Calculated properties

ordered LiZnAs₀.₅P₀.₅ (space group Cm)
functional: r²SCAN
reciprocal of the direction-averaged inverse hole effective mass: 0.219 m_e
highest Γ-point phonon frequency of the simulation cell: 342.1 1/cm
excess enthalpy over a mechanical mixture of P63mc LiZnAs and P63mc LiZnP: 3.504 meV/atom